Calculated properties

crystal; space group; case; method; remark; result
Cu2AuGaTe4; I-42m; (001) surface, ending in half a plane of Cu over 2 Te; r²SCAN+rVV10; -; out-of-plane displacement of outer copper atoms (positive away from the slab centre) -2.13 Å
GaLiSi2O6 clinopyroxene; #15; Si_Ga defect, in the growth environment that most promotes this defect; r²SCAN with HSE06 band edges; "further charges may be stable; The perfect crystal gains by a distortion that a defect or a carrier set off in another calculation, so it is probably unstable at 0 K, and these numbers are for the undistorted form"; "E_form at the VBM (q = +1) -2.79 eV; E_form at the VBM (q = 0) 2.59 eV; E_form at the VBM (q = -1) 9.18 eV"
CdZnTe2; R3m; Cr on Zn's site; DFT-HSE06; -; "acceptor ionization energy (0/−) 1.22 eV; E_CBM - E(0/−) 0.47 eV"
BeCdS2; #122; V_Be defect; r²SCAN with HSE06 band edges; -; "E(2+/0) - E_VBM 0.72 eV; E_CBM - E(2+/0) 2.80 eV; E(−/2−) - E_VBM 1.48 eV; E_CBM - E(−/2−) 2.04 eV"